Calculated properties

When cubic Ru2 Si1 (No. 227) is calculated with r2SCAN, the nearest-neighbour bond length d(Ru–Si) is 2.38 Å.

When rhombohedral Ir1 O6 Sr3 Yb1 (No. 167) is calculated with r2SCAN, the nearest-neighbour bond length d(Ir–O) is 2.08 Å, the nearest-neighbour bond length d(Yb–O) is 2.26 Å and the nearest-neighbour bond length d(Sr–O) is 2.51 Å.

When orthorhombic Mg1 Pt2 (No. 63) is calculated with r2SCAN, the nearest-neighbour bond length d(Mg–Pt) is 2.69 Å and the nearest-neighbour Pt–Pt distance is 2.78 Å.

We ran r2SCAN on hexagonal Ba3 La1 O9 Tc2 (No. 194) and found that its nearest-neighbour bond length d(Tc–O) is 1.92 Å, its nearest-neighbour bond length d(La–O) is 2.36 Å and its nearest-neighbour bond length d(Ba–O) is 2.75 Å.